Q: What does LAK give for orthorhombic Al3NbTa2Ti3W3 [Imm2] (remark: doubtful: it includes the strain energy of another functional's geometry)?
A: The enthalpy of mixing ΔH_mix from the F-43m end members TiNbWAl and TiTaWAl is -0.215 meV per atom.